RPBE predicts that C_Si substitutional defect at the coincidence-site interface of tetragonal-phase WSi<sub>2</sub>(110) and Ta-terminated WC-structured TaN(0001) (1 solute per 0.71 nm², 4:9 surface unit cell match, twist angle 0.2°, TaN strain 3.1% and 2.3%) (remark: not checked against measurements; an idealized interface, with no sites tried inside the TaN; the solute relaxes over 1 Å off that site) has a segregation energy from a substitutional site in bulk WSi2 (negative if bound) (most stable site) of -2.39 eV.